{"compound": "α-cristobalite SiO2(101) with 4.9 single silanols per nm²", "system": "etch step (*O)2GeF2 + HF(g) + H2O(g) → (*O)GeF3 + *OH + H2O(g) (HF breaking the Ge-O back bond, with H2O as the proton's relay; once the site has reacted with 1 HF; Ge in place of the reacting Si atom), 1.63 nm² cell", "method": "rev-vdW-DF2//r2SCAN+rVV10", "remark": "not checked against measurements", "co-adsorption energy of both molecules before reaction (negative if bound) [eV]": -1.44, "reaction energy (from the separated reactants to the separated products) [eV]": -0.30, "reaction energy (from the separated reactants to the adsorbed products, before desorption) [eV]": -0.90, "desorption energy of the gaseous product [eV]": 0.60}